DFT results

We ran HSE06 on r²SCAN geometries on the recoil ejection of F from the surface of p(2×2)-reconstructed Si(100) slab (initially adsorbate-free, tilted dimers) with F added at a surface density of 8.5 nm⁻² (outward normal impulse on an outermost fluorine atom bound to 1 surface silicon atom, 1.18 nm² simulation cell at 0 K) (remark: the same calculation in r2SCAN missed its lab check on differences between elements' cohesive energies) and found that its neutral F removal energy at frozen geometry is 5.60 eV.